formula; symmetry; system; functional; result
Zr3GeO8; P-43m; -; evGW0@r2SCAN; computed smallest direct gap 6.040 eV
Cd4Br5Cl3; Pm; -; MS1; hole mass (harmonic mean over directions) 1.649 m_e
Pb3Sn3SeS5; Cm; -; PBEsol; volume 25.7 Å³ per atom
NiAlAs; F-43m; -; PET-OMat-S (machine-learned potential); formation energy -0.42 eV per atom
ZrInAl2; I-4m2; -; SCAN; "density of states within about 0.2 eV of the Fermi level 0.305 states/eV per atom; mean Fermi velocity 6.776 10⁵ m/s"
Sc4P3Se; I4/mmm; -; optB86b-vdW; density of states within about 0.2 eV of the Fermi level 0.238 states/eV per atom
Cs3RbAu2HCl; Pm; -; PET-OMat-S (machine-learned potential); formation energy -0.71 eV per atom
SnGe5C2; Cmm2; pressurized to 4 GPa; HSE06; density of states within about 0.2 eV of the Fermi level 0.056 states/eV per atom